According to r2SCAN molecular dynamics, the recoil ejection of SiH from the surface of Si0.5Ge0.5(100)-(2×1), with one H on each dimer atom, then modified (added O: 6.5 per nm²) (kick along the outward normal to the group SiH as a whole, which has 3 Si-O bonds to the surface and whose Si lies 1.21 Å below the highest atom, 1.22 nm² cell at 0 K) (remark: not checked against measurements) has an estimated kinetic energy of outward center-of-mass motion of escaped SiHO for a recoil of 19.42 eV of 0.73 eV and an estimated kinetic energy of outward center-of-mass motion of escaped SiHO for a recoil of 20.49 eV of 1.72 eV.